First-principles data

| Crystal | Symmetry | Method | Phonon-limited TCR at 300 K [% per K] |
|---|---|---|---|
| Th₄PdZn | I422 | DFT-PBEsol | 0.34 |
| CrB-type strontium monosilicide | Cmcm | DFT-PBEsol | 0.38 |